Computed values

Compound; Symmetry; System; expt.; Theory; Remark; Result
GaKSe2(001) surface; C2/c, #15; 16.1 Å thin film; -; r2SCAN+rVV10; -; calculated bandgap energy 2.94 eV
LuVO4; P2/c; -; LuVO4 (I41/amd): band gap 3.8 eV (single crystal); HISS; -; calculated direct gap E_g,dir 4.235 eV
Cu2HgGeSSe3; Cm; -; -; r2SCAN; -; average volume per atom 22.3 Å³ per atom
Sn2AgAu(001) surface; P2_1/m, #11; 7.0 Å thin film; -; PBEsol; -; surface energy γ 0.53 J/m^2
GaCsBr4; Pnma, #62; neutral Cs vacancy defect, 24-atom cell, chemical potentials of the pure elements; -; PBEsol; -; defect formation enthalpy ΔH_f 5.12 eV
Sc2Hf2Co3; R-3m; (10-11) surface, 11.2 Å film; -; r2SCAN+rVV10; -; surface energy γ 2.10 J/m^2
Ga2Mn2Se5; P-3m1, #164; -; -; r2SCAN; not the ground state; magnetic moment per atom 1.11 μ_B/atom
SnB2TiO6; R-3; Bi substituting for Ti, 1 in 4; -; HSE06; -; "total magnetization of the cell 1 μ_B; maximum local spin moment 0.216 μ_B"
Ti2V2GeSi; P4mm; W substituting for V, 1 in 8; -; rev-vdW-DF2; doubtful: it includes the strain energy of another functional's geometry; substitution energy E_sub 0.58 eV
ordered Hf1.5Zr2.5CN; C2, #5; -; -; r2SCAN; -; calculated bandgap energy 0.00 eV
Tl2SrO2; R-3m, #166; -; -; MACE-MPA-0+D3(BJ) (machine-learned potential); -; minimum optical phonon frequency ω_min at the Γ point (imaginary modes negative) 30.72 1/cm
orthorhombic perovskite HfCaS3; -; -; -; HSE06; -; calculated bandgap energy 2.34 eV
TaCr2; Fd-3m; Cd substituting for Cr, 1 in 16; -; LAK; doubtful: it includes the strain energy of another functional's geometry; substitution energy E_sub 2.06 eV
Ni3AlTe4; I-42m; -; -; PBEsol; -; ΔE_f -0.13 eV atom⁻¹
Ca2AsI; R-3m; (11-20) surface, 10.8 Å film; -; AM05; doubtful: it includes the strain energy of another functional's geometry; surface energy γ 0.70 J/m^2
TaNaOCl4; -; neutral Ta vacancy defect in a sheet, cell size N_atoms = 28; -; LDA; -; electron affinity (EA) 7.49 eV